Calculated properties

- RhPt2Pd8 (C2/m), (001) surface, 17.7 Å film: r²SCAN+SOC (remark: doubtful: it includes the strain energy of another functional's geometry) surface energy 2.01 J/m2
- NaBTiO4(100) (I-4), d_slab = 12.3 Å: HSE06 surface energy 1.87 J/m2
- Ni3Pt2(110) (I4/mmm), d_slab = 3.8 Å: PBEsol surface energy 2.39 J/m2
- LiO2(001) (Pbca), d_slab = 3.7 Å: PBEsol+D3(BJ) (remark: doubtful: it includes the strain energy of another functional's geometry) surface energy 0.68 J/m2
- Ni3CuAl2 (P4/mmm), (110) surface, 8.2 Å film: PET-OMat-S (machine-learned potential) surface energy 1.64 J/m2
- Sn2Ir2Ba(010) (Fddd), d_slab = 11.5 Å: PBEsol surface energy 1.06 J/m2
- Ni3CoFe(11-20) (R3m), d_slab = 4.9 Å: PBEsol surface energy 2.74 J/m2
- Bi2Y2Ba2S(100) (I4/mmm), d_slab = 10.3 Å: PBEsol surface energy 0.63 J/m2
- Al4Co5Ta(101) (P4/mmm), d_slab = 8.2 Å: MACE-MPA-0 (machine-learned potential) surface energy 2.58 J/m2
- CaMgGa2 (Fm-3m), (110) surface, 4.9 Å film: PET-OMAD-S (machine-learned potential) surface energy 0.52 J/m2
- CoHf3Ge2(100) (Pnma), d_slab = 5.3 Å: optB88-vdW (remark: doubtful: it includes the strain energy of another functional's geometry) surface energy 1.97 J/m2
- AlIn2As2Sb(010) (Cm), d_slab = 6.5 Å: PBEsol surface energy 0.58 J/m2